Simulation summary

DD-r²SCAN gives C_O–Ta_Hf in ordered Hf0.5Zr0.5O2 in Pc, No. 7 (ordered alloy, lowest-energy configuration for each charge state) (remark: not checked against measurements) a lowest principal value of the elastic dipole tensor for q = -3, E_F = E_VBM (positive = expansive) of 6.6 eV, an elastic dipole P_mid (intermediate eigenvalue, positive for outward expansion of the crystal), charge -3, E_F = VBM of 13.9 eV and an elastic dipole tensor, max. principal value (q = -3, E_F at VBM, > 0 for expansion) of 24.1 eV.
r²SCAN with HSE06 band edges gives interstitial Ta in wurtzite BeO in P63mc (remark: a lower state may be missing; spin-orbit coupling matters here, and is left out; less sure for a partly filled d or f shell; a charge may not be stable; the host's gap may be too narrow; the guest may have taken a host atom's site) a (+/0) CTL above the VBM of 6.97 eV and a (+/0) CTL below the CBM of 2.60 eV.